Simulation summary

Within r2SCAN, hexagonal Zr$_2$NiGa$_3$ [P6$_3$/mmc, No. 194] is found to have a net spin moment of 0.29 μ_B/atom.